{"compound": "monoclinic HfO2", "system": "Si substituting for Hf, in the q = -2 charge state", "method": "GGA-PBEsol", "smallest eigenvalue of the on-site force-constant matrix of Si [eV/Å²]": 12.5, "on-site IFC of Si (intermediate axis) [eV/Å²]": 15.0, "on-site IFC of Si (stiffest axis) [eV/Å²]": 17.6}
{"compound": "the gas-phase protolysis MoOCl3 + HI → MoOCl2I + HCl", "method": "transition-state theory with Eckart tunneling on CCSD(T)//ωB97X-D3(BJ)", "remark": "the same calculation in ωB97M-V missed its lab check on rates; its basis overbinds saddles with such heavy atoms, so the barrier is probably too low", "common logarithm of the high-pressure limiting rate coefficient in cm³ molecule⁻¹ s⁻¹ at 100 °C": -12.6, "common logarithm of the high-pressure limiting rate coefficient in cm³ molecule⁻¹ s⁻¹ at 200 °C": -12.8, "common logarithm of the high-pressure limiting rate coefficient in cm³ molecule⁻¹ s⁻¹ at 300 °C": -12.9, "common logarithm of the high-pressure limiting rate coefficient in cm³ molecule⁻¹ s⁻¹ at 400 °C": -12.9}